Computed values

Calculations on a neutral selenium vacancy (V_Se) in Se (space group P3₁21, #152) (-1% biaxial (0001) strain, 27-atom supercell, elemental reference states) with DFT (PBEsol) (remark: doubtful) yield a formation energy of 1.22 eV.

Calculations on a neutral titanium vacancy (V_Ti) in CsCl-type TiZn (32-atom simulation cell, Zn-rich chemical potentials) with PET-MAD-S 1.6+D3(BJ) (machine-learned potential) yield a formation energy of 1.35 eV.

With PW91, we obtain for a neutral sodium vacancy (V_Na) in sodium lithium hydride (NaLi₃H₄) (space group Pm3̄m, #221) (pure-element reservoirs, 32-atom supercell) (remark: doubtful: it includes the strain energy of another functional's geometry) a formation energy of 2.87 eV.

Calculations on a neutral Se vacancy (site 1 of 5) in W2Mo2S3Se5 (space group P3m1) (36-atom cell, from the pure elements) with PET-OMat-S (machine-learned potential) (remark: doubtful: it includes the strain energy of another functional's geometry) yield a formation energy of 2.78 eV.